Simulation summary

[rev-vdW-DF2] Ir in place of one Si atom 3.1 Å below the Ni-terminated δ-Ni2Si(100) surface, axes b < a < c (remark: a whole plane shifted sideways, so it may depend on the slab's size): height of Ir above the clean surface's top atoms = -2.89 Å, displacement of Ir from the lattice site = 0.22 Å, distance from Ir to the nearest Ni = 2.40 Å, distance from Ir to the nearest Si = 2.43 Å, Bader charge of Ir = -0.60 e, largest displacement of a host atom = 0.77 Å
[rev-vdW-DF2] Ir in place of one Rh atom in the top plane of the stepped Rh(211) surface: height of Ir above the clean surface's top atoms = -0.03 Å, displacement of Ir from the lattice site = 0.03 Å, distance from Ir to the nearest Rh = 2.59 Å, Bader charge of Ir = -0.17 e, largest displacement of a host atom = 0.04 Å